{"formula": "HfZrO₄", "sg": "Pc", "case": "native oxygen interstitial, polar orthorhombic polymorph, (001) planes occupied alternately by hafnium and zirconium, defect of net charge 0 at the oxygen position 2.04 to 2.16 Å from 2 Zr and 2.13 Å from 1 Hf", "xc": "r2SCAN", "remark": "such values missed their lab check, which had only other elements", "Hf 4f binding energy shift relative to defect-free bulk in the initial-state approximation (single atom 2.1 Å from the defect centre) [eV]": -0.11, "Zr 3d binding energy shift relative to defect-free bulk in the initial-state approximation (single atom 2.2 Å from the defect centre) [eV]": -0.03, "Hf 4f binding energy shift relative to defect-free bulk in the initial-state approximation (single atom 2.7 Å from the defect centre) [eV]": 0.15, "Zr 3d binding energy shift relative to defect-free bulk in the initial-state approximation (single atom 2.8 Å from the defect centre) [eV]": -0.03, "Hf 4f binding energy shift relative to defect-free bulk in the initial-state approximation (single atom 3.5 Å from the defect centre) [eV]": 0.09, "Zr 3d binding energy shift relative to defect-free bulk in the initial-state approximation (single atom 4.5 Å from the defect centre) [eV]": -0.13}